## KAg2TaSe4 [Ama2]
r2SCAN+rVV10 results
enthalpy of formation: -0.73 eV per atom

## Na2Mg(CO3)2 [R-3m]
r2SCAN meta-GGA results
enthalpy of formation: -2.02 eV per atom

## cubic perovskite rubidium lead triiodide
r2SCAN+rVV10 results
enthalpy of formation: -1.05 eV per atom

## Re3Ni [P6_3/mmc]
r2SCAN meta-GGA results
enthalpy of formation: -0.12 eV per atom

## CeRuC2 [Cmcm]
r2SCAN meta-GGA results
enthalpy of formation: -0.31 eV per atom

## ThAs [Fm-3m]
r2SCAN+rVV10 results
enthalpy of formation: -1.60 eV per atom

## RbScO2 [P6_3/mmc]
r2SCAN meta-GGA results
enthalpy of formation: -2.94 eV per atom

## Ba2SbCl [R-3m]
r2SCAN+rVV10 results
enthalpy of formation: -1.93 eV per atom

## LiAlSi [F-43m]
r2SCAN meta-GGA results
enthalpy of formation: -0.25 eV per atom

## AgMg2InS4 [Cm]
r2SCAN meta-GGA results
enthalpy of formation: -1.09 eV per atom

## ThPt2Si2 [P4/nmm]
r2SCAN meta-GGA results
enthalpy of formation: -1.19 eV per atom

## OsBi2 [I4/mcm]
r2SCAN meta-GGA results
enthalpy of formation: 0.61 eV per atom

## barium zinc niobate [P-3m1]
r2SCAN meta-GGA results
enthalpy of formation: -3.02 eV per atom

## KTlO2 [R-3m]
HSE06 hybrid DFT results
enthalpy of formation: -0.97 eV per atom

## LaAgCdP2 [P3m1]
r2SCAN meta-GGA results
enthalpy of formation: -0.84 eV per atom

## double perovskite Ba2YSbO6 [Fm-3m]
r2SCAN meta-GGA results
enthalpy of formation: -2.95 eV per atom